free-standing Hf0.5Zr0.5O2 slab (parent phase: polar orthorhombic Pca21, orientation: (001), cation layers: 7), adsorbate-free, polar axis c, Hf and Zr ordered in alternate layers, +/− faces defined by the as-cleaved polarization | r²SCAN+rVV10 (remark: not checked against measurements; the film left that phase as it relaxed, and what it became depends on the search) | excess stress per face along the cell's 5.04 Å edge (positive if tensile): -0.07 N/m | excess stress per face perpendicular to the cell's 5.04 Å edge (positive if tensile): 6.01 N/m | magnitude of the shear excess stress per face along the cell's 5.04 Å edge: 0.38 N/m